Calculated properties

Q: What does r2SCAN+U give for NiTeO4 (space group P21/c)?
A: The volume is 11.0 Å³/atom.

Q: What does vdW-DF-cx give for Al2Sb2Te5 (space group P-3m1)?
A: The ρ_calc is 6.09 g cm⁻³, the signed distance to the hull of all other phases (positive above) is 86 meV per atom and the N(E_F) is 0.43 per eV per atom.

Q: What does r2SCAN+U give for Li4Fe3GaO8 (space group P-4m2)?
A: The largest site-resolved magnetic moment is 3.96 Bohr magnetons, the magnetisation μ_0M is 0.00 T and the energy gain of the FM state over the most stable alternative spin configuration is -183 meV per magnetic atom.

Q: What does r2SCAN meta-GGA give for Mn4N3 (space group P4/mmm)?
A: The shear modulus of elasticity is 95 GPa and the Young's modulus (Y) is 236 GPa.

Task: estimate the r2SCAN meta-GGA result for Zr3V2Ge3 (space group P6_3/mcm).
Answer: largest site-resolved magnetic moment 1.51 Bohr magnetons, magnetisation μ_0M 0.00 T, absolute DOS spin polarization at E_F 0.00 % and energy gain of the FM state over the most stable alternative spin configuration -120 meV per magnetic atom

Q: What does r2SCAN+rVV10 give for MgCdGe2As4 (space group I-4)?
A: The shear modulus of elasticity is 30 GPa and the Young's modulus (Y) is 77 GPa.

Task: estimate the HSE06 hybrid DFT result for LiCl (space group P6_3mc).
Answer: calculated minimum direct band gap 7.35 eV
As measured, LiCl (rock salt, Fm-3m) has a band gap of 9.4 eV (mostly low-temperature values).

Task: estimate the r2SCAN meta-GGA result for Tl2HgSnS4 (space group I-42m).
Answer: bulk modulus B 28 GPa

Task: estimate the r2SCAN+rVV10 result for CsI (space group Fm-3m).
Answer: magnetization M 0.00 μB/atom

Q: What does r2SCAN meta-GGA give for KO2 (space group Immm)?
A: The formation energy is -0.95 eV per atom.
When KO2 (I4/mmm) is measured, the formation enthalpy is -283 kJ/mol, or -0.978 eV/atom (298 K).

Q: What does r2SCAN meta-GGA give for Sc3Mn4Ge4 (space group Immm)?
A: The volume is 17.1 Å³/atom.

Task: estimate the r2SCAN meta-GGA result for the zircon-type YVO4(100) surface.
Answer: E_surf 0.64 J m⁻²

Q: What does the RPA on the bulk modulus (on r2SCAN's orbitals) give for LaMg2Ni (space group Cmcm)?
A: The B_RPA is 62.2 GPa.

Task: estimate the G₀W₀@r2SCAN result for Zn5SeS4 (space group I-4m2).
Answer: calculated E_g,dir − E_g (G0W0, no excitonic effects) 0.00 eV

Task: estimate the r2SCAN meta-GGA result for Cu6Ga5 (space group Cm).
Answer: volume 13.6 Å³/atom

Q: What does r2SCAN+rVV10 give for Fe(C4H8O2)Cl2·2H2O (space group P2_1/c)?
A: The shear modulus of elasticity is 10 GPa and the Young's modulus (Y) is 26 GPa.